rev-vdW-DF2 run on AlH* on Al/Rh-terminated RhAl(110) finished: d(Al_ads–Rh_surf), shortest = 2.45 Å, shortest bond between an Al atom of the adsorbate and an Al atom of the surface = 2.90 Å, Al–H bond distance in the adsorbate = 1.59 Å